Simulation summary

| formula | space group | case | method | remark | result |
|---|---|---|---|---|---|
| hydroxylated α-Al2O3(0001) with a bridging OH density of 15.3 nm⁻² | - | band of the Al-O stretch of OH bonded to two Al (one mode per cell) at the reacting site after the step O-H* + RuCp2 → O-Ru(C5H5)* + CpH, 1.4 nm² cell | r²SCAN+rVV10 | not checked against measurements; the product may have lower forms; less sure, as it couples to atoms that were held | infrared intensity (per cell, field normal to the surface) 1.0 km/mol |
| gaseous ZrCl3(hmds) | - | name: (bis(trimethylsilyl)amido)trichlorozirconium | G0W0@ωB97X-D3(BJ)//ωB97X-D3(BJ) | not checked against measurements | binding energy of occupied level 19 (counted from the highest, with levels of like energy grouped) 22.3 eV; binding energy of occupied level 20 (counted from the highest, with levels of like energy grouped) 22.9 eV; binding energy of occupied level 21 (counted from the highest, with levels of like energy grouped) 23.3 eV; binding energy of occupied level 22 (counted from the highest, with levels of like energy grouped) 24.0 eV; binding energy of occupied level 23 (counted from the highest, with levels of like energy grouped) 24.2 eV; binding energy of occupied level 24 (counted from the highest, with levels of like energy grouped) 25.0 eV |
| Sn_1 on clean ZrN(100) | - | - | transition-state theory on r²SCAN+rVV10 | this method missed its lab check on barriers; the program warned about an electronic state | rate per path of hopping in the easiest direction (25 °C) 6.2e-13 s⁻¹; rate per path of hopping in the easiest direction (100 °C) 6e-08 s⁻¹; rate per path of hopping in the easiest direction (250 °C) 0.029 s⁻¹; rate per path of hopping in the easiest direction (400 °C) 41 s⁻¹ |
| SiH2I2* scission to SiHI2* + H* over Ni-terminated δ-phase Ni2Si (100) (lattice axes b < a < c) carrying 2.9 preadsorbed PF3 per nm² | - | 1.05 nm² cell | rev-vdW-DF2 | not checked against measurements; the layer rearranges into a higher form than its reference, and a lower one may exist; a pose with a barely broken bond is lower; an adsorbate has partly split; an adsorbed state may be short-lived; it may split as it lands | reaction energy (each species adsorbed separately) -0.26 eV |
| (-111)-oriented monoclinic HfO2 after surface hydroxylation (2.3 × 10¹⁴ terminal and 2.3 × 10¹⁴ bridging OH groups/cm²) | - | C atom (bonded to O and Co; one of 6 alike) of intact adsorbed dicobalt hexacarbonyl tert-butylacetylene, coverage 0.76 per nm² | r²SCAN on r²SCAN+rVV10 geometries | less sure, as electrons probably drifted into a level that the hole pulls down | Bader charge of C (with the core hole, counting its charge) 0.45 e; adsorbate's gain of Bader electrons with the core hole (which overstates the charge transfer) 0.12 |
| dimethylaminotrimethylsilane (DMATMS) inhibitor on uncovered Re(0001) | - | coverage 0.95 per nm², intact | r²SCAN+rVV10 | - | net Bader charge on the adsorbate -0.01 e; work function change on adsorption -1.52 eV |
| amorphous phase of InGaZnO4 (3 K/ps quench) | - | O atom (neighbours Ga at 1.85 Å (which has 4 O), In at 2.12 Å (6 O), Zn at 2.13 Å (4 O), In at 2.52 Å (6 O)), defect-free, quenched sample 8, 1 eV broadening, energy scale calibrated to ZnO's measured peak | LAK with a full core hole on r²SCAN geometries | such values missed their lab check; a learned potential made the glass | onset of the O K-edge absorption (where the cross-section reaches 0.25 Mb) 531.70 eV; centroid of the O K-edge absorption (over 528 to 548 eV) 538.33 eV; peak energy of the O K-edge absorption (1st of 3 peaks) 533.4 eV; peak energy of the O K-edge absorption (2nd of 3 peaks) 537.3 eV; peak energy of the O K-edge absorption (3rd of 3 peaks) 538.8 eV |
| a-InGaZnO (In:Ga:Zn = 5:1:6) | - | O atom (neighbours Zn at 1.99 Å (which has 4 O), Zn at 1.99 Å (3 O), Zn at 2.01 Å (4 O), In at 2.29 Å (6 O); 2.37 Å from the defect) at an O vacancy holding two H (charge 0; as two H on metals; the missing O was bonded to 4 Zn; nearest metals Zn at 1.9 Å, Zn at 1.9 Å, Zn at 1.9 Å, Zn at 2.2 Å and Ga at 3.5 Å) | DFT-r2SCAN | such values missed their lab check; a learned potential made the glass | quadrupole coupling C_Q of ¹⁷O -2.10 MHz; field-gradient asymmetry η 0.44 |
| reaction N2H4* → 2 NH2* on Ru(0001) precovered with 1.3 dmbd per nm² | - | 1.59 nm² cell, dmbd: 2,3-dimethylbutadiene | r²SCAN+rVV10//rev-vdW-DF2 | the same calculation in rev-vdW-DF2 missed its lab check on clean surfaces' barriers | activation barrier from the adsorbed reactant 0.47 eV; reverse activation barrier from the separately adsorbed products 2.24 eV |
| additional Cl atom in a-Ru70Ta30 | - | in one cell, at the most stable site, with nearby atoms Ru 2.32, Ru 2.35, Ru 2.46, Ta 2.50, Ta 2.59, Ta 2.62 Å away, without zero-point energy | DFT-r2SCAN | not checked against measurements; a learned potential made the glass | solution energy at the most stable site (per atom, from Cl2 gas) 0.88 eV |
| amorphous Ga2O3 | - | Ga atom (bonded to 6 O; 3.01 Å from the defect) at an O vacancy holding one H (charge -1; as H on metal; the missing O was bonded to 3 Ga; nearest metals Ga at 1.9 Å, Ga at 2.0 Å, Ga at 2.2 Å, Ga at 3.0 Å and Ga at 3.2 Å) | DFT-r2SCAN | such values missed their lab check; a learned potential made the glass; metals trap two of the electrons | quadrupole coupling C_Q of ⁷¹Ga 14.1 MHz; field-gradient asymmetry η 0.43 |
| gaseous SnHI3 | - | name: hydridotriiodotin | binary-encounter-Bethe (BEB) theory on G0W0 levels//ωB97X-D3(BJ) | not checked against measurements | total electron-impact ionization cross section at 10 eV 0.0416 Å²; total electron-impact ionization cross section at 12 eV 2.27 Å²; total electron-impact ionization cross section at 15 eV 6.57 Å²; total electron-impact ionization cross section at 20 eV 12.0 Å²; total electron-impact ionization cross section at 30 eV 18.0 Å²; total electron-impact ionization cross section at 50 eV 20.9 Å² |
| hexagonal La2O3 | P-3m1 | F on O's site next to Hf on La's site, in its lowest form at each charge | DFT-HSE06 | the supercell may bias an open shell's anisotropy; not checked against measurements | lowest principal value of the elastic dipole (positive if it expands the crystal) (charge -1, Fermi level at the valence band top) -0.7 eV; middle principal value of the elastic dipole (positive if it expands the crystal) (charge -1, Fermi level at the valence band top) 3.4 eV; highest principal value of the elastic dipole (positive if it expands the crystal) (charge -1, Fermi level at the valence band top) 7.8 eV |
| lone Cr adatom on stepped Pd(111) at the B step (triangular microfacet) | - | - | r²SCAN+rVV10 | the adatom is metastable, as it's lower once it enters or rearranges the surface; the slab's magnetism may be an artefact | energy at the step's foot relative to the terrace -0.865 eV |
| Ir-doped Σ9 (114)[1-10] symmetric tilt grain boundary in bcc Mo | - | one solute atom per 0.84 nm² | DFT-PBEsol | the same calculation in r2SCAN missed its lab check | segregation energy from a substitutional site in bulk Mo (negative if bound) (most stable site) -1.40 eV |
| Al2SiO5/GaN(0001) interface with a nearby oxygen vacancy | - | 3.0 Å into the amorphous Al2SiO5 from interface 1, the Ga face, (0001), of GaN against Al2SiO5, total charge +1, reaction: H in the O vacancy → the vacancy + H on a nearby anion | HISS + transition-state theory with a kT/h prefactor | one path at one site in one model; not checked against measurements | log10 of the zero-point-corrected forward rate per second (at 125 °C) -14.5; log10 of the zero-point-corrected forward rate per second (at 400 °C) -3.1 |
| Q³ α-cristobalite SiO2(101) surface (4.9 SiOH nm⁻²) | - | band of the antisymmetric Si-C stretch of CH3 bonded to Si (mixed with the rock of CH3 bonded to Si; 2 modes per cell) at the reacting site before the step O-SiMe3* + AlCl3 → O-AlCl2* + SiMe3Cl (earlier: SiMe3(NMe2) binds at O-H and loses NMe2 as HNMe2), 1.6 nm² cell | DFT-PBEsol | - | mean length of the stretching bonds 1.865 Å |
| the reaction IrF2* + H* → IrF* + HF* on Ir(100) | - | - | harmonic transition-state theory on r²SCAN+rVV10//rev-vdW-DF2 | the same calculation in rev-vdW-DF2 missed its lab check on barriers | log10 of the forward rate constant in s⁻¹ (200 °C, per site at unit coverages) 6.8; log10 of the forward rate constant in s⁻¹ (300 °C, per site at unit coverages) 7.8; log10 of the forward rate constant in s⁻¹ (400 °C, per site at unit coverages) 8.5; log10 of the backward rate constant in s⁻¹ (300 °C, per site at unit coverages) 5.1 |
| a-Ga-Zn-O (cation ratio Ga:Zn = 1:1) | - | O atom (bonded to 1 Ga and 2 Zn at 1.81 to 1.98 Å) (the higher in coupling of 2 such), defect-free, quenched sample 5 | LAK on r²SCAN geometries | such values missed their lab check; a learned potential made the glass | quadrupole coupling C_Q of ¹⁷O 4.87 MHz |
| bare Ge(100) slab with p(2×2) dimer buckling | - | N atom (bonded to 2 H and N, and to Ge of the surface) of intact adsorbed N2H4, coverage 0.78 per nm² | r²SCAN ΔSCF on r²SCAN+rVV10 geometries | - | core-level N 1s binding energy (from the vacuum level of the adsorbate-free surface, calibrated to one measured line) 406.48 eV |
| 4H-SiC | P6_3mc, hexagonal | complex formed by a titanium-for-silicon substitution and a magnesium-for-silicon substitution, 4H polytype, charge 0, spin 1, on the quasi-cubic site of Si and the quasi-cubic site of Si, about C1 symmetry, nucleus: Si with 4 C at 1.85 to 1.88 Å, 1.85 Å from the atom with the most spin | DFT-HSE06 | the ground state is unsure; the isotropic part lacks core polarization | principal ²⁹Si hyperfine value (smallest in size) 14.4 MHz; principal ²⁹Si hyperfine value (middle in size) 15.0 MHz; principal ²⁹Si hyperfine value (largest in size) 15.7 MHz |
| Au/W(110), single adatom at a close-packed step | - | - | transition-state theory on r²SCAN+rVV10 | this method missed its lab check on barriers; the slab's magnetism may be an artefact | rate per path of descending the step by a hop (25 °C) 3.4e+08 s⁻¹; rate per path of descending the step by a hop (100 °C) 1.7e+09 s⁻¹; rate per path of descending the step by a hop (250 °C) 1e+10 s⁻¹; rate per path of descending the step by a hop (400 °C) 2.9e+10 s⁻¹ |
| an O vacancy near the interface of HfO2 on Ge(001) | - | 3.4 Å into the amorphous HfO2 from interface 1, the upper (001) face of Ge against HfO2, at a site bonded to 3 Hf | DFT-r2SCAN | one site in one model; one charge is only metastable; includes a wider rearrangement of the stack; the defect moves or rebonds away from this site; a lower structure may be missing; the same calculation in HSE06 missed its lab check | transition level above valence band of Ge (+2/0) 0.27 eV |
| freestanding ZrO2 membrane with (100) faces and 6 cation layers, derived from the polar oIII polymorph (Pca2_1) | - | polar axis c, 1×2 cell, bare, doped with 1 La for Zr and 1 F for O per 51 Å² cell, dopants in the middle layers | LDA on r²SCAN+rVV10 geometries | not checked against measurements | solution energy (taking up hexagonal La2O3 and HF and giving off monoclinic ZrO2 and H2O) -0.603 eV per La; magnitude of the change on doping in the vacuum-level step 0.26 eV |
| GaF3(01-12) with a single GaF3 unit added | - | reaction Ga* + 3 F* + CH3OH(g) → GaF2(OCH3)(g) + HF(g) at the added Ga atom (originally bonded to 6 F), 2.01 nm² cell | r²SCAN+rVV10 | this method missed its lab check on which materials etch | overall reaction energy per atom removed 3.20 eV |
| interstitial nickel impurity in amorphous hydrogenated silicon-rich nitride (SiN:H, 13% H) | - | charge 0, mean over cells | DFT-r2SCAN | the glass is a bond-switching model | net spin moment (at the start of migration) 0.0 μB; distance from Ni to its nearest atom (at the start of migration) 1.85 Å; strain energy of the glass (at the start of migration) 1.21 eV |
| hexagonal MoP (molybdenum phosphide) | P-6m2, hexagonal | lithium hopping between interstitial positions | DFT-r2SCAN | - | Bader charge of Li (at the transition state) 0.78 e; magnetic moment of Li (at the transition state) 0 μB; relaxation volume (at the transition state) 9.3 Å³; shortest Li-Mo distance (at the transition state) 2.14 Å; shortest Li-P distance (at the transition state) 2.43 Å |
| single Mn adatom on a free monolayer of MoS2, with one top S in 16 missing | - | unreacted with the surface | rev-vdW-DF2 | the same calculation in r2SCAN+rVV10 missed its lab check | binding energy against the free atom (positive if bound) 3.38 eV |
| cubic C | Fd-3m, cubic | magnesium–vacancy pair, charge -3, spin 1/2, about Ci symmetry, nucleus: C with 3 C at 1.49 to 1.51 Å and 1 Mg at 2.06 Å, 2.75 Å from the atom with the most spin, mean of 2 alike | DFT-HSE06 | - | isotropic ¹³C hyperfine coupling a 70.9 MHz; axial ¹³C hyperfine coupling b (A∥ = a + 2b) 19.9 MHz; net spin on the atom (in its Voronoi cell) 0.172 electrons; net s spin on the atom (in its PAW sphere) 0.013 electrons; net p spin on the atom (in its PAW sphere) 0.108 electrons |
| solid Cr(C11H14)(CO)3 (C11H14 has SMILES CC1Cc2ccccc2C1C) | - | molecular crystal, space group P212121, 4 formula units per primitive cell | PBE0-D4//rev-vdW-DF2 | the same calculation in rev-vdW-DF2 missed its lab check on differences between like compounds; melting and decomposition are ignored; this method overstates metal-organics' vapor pressures, on average over tenfold | log10 of the vapor pressure in Pa (25 °C) -0.4; log10 of the vapor pressure in Pa (50 °C) 0.9; log10 of the vapor pressure in Pa (100 °C) 3.0; log10 of the vapor pressure in Pa (150 °C) 4.6; sublimation temperature at a vapor pressure of 1 Torr 350 K |
| a-Ga-Zn-O (cation ratio Ga:Zn = 2:1) | - | O atom (of a hydroxyl; neighbours Ga at 1.90 Å (which has 4 O), Zn at 2.11 Å (5 O), Zn at 2.14 Å (5 O); H at 1.000 Å; 1.0 Å from the defect) at interstitial H (charge +1; as a hydroxyl; nearest metals Ga at 2.3 Å, Zn at 2.4 Å, Ga at 2.5 Å, Ga at 2.5 Å and Zn at 2.6 Å), 1 eV broadening, energy scale calibrated to ZnO's measured peak | LAK with a full core hole on r²SCAN geometries | not checked against measurements; a learned potential made the glass | peak cross-section of the O K-edge absorption (1st of 2 peaks) 1.06 Mb; peak cross-section of the O K-edge absorption (2nd of 2 peaks) 1.69 Mb |
| the reaction Hf(CH2)(CH3)* → Hf(CH3)* + CH2* on Si-terminated HfSi(210) (axes b < c < a) | - | - | rev-vdW-DF2 | this method missed its lab check | activation barrier from the adsorbed reactant 1.20 eV |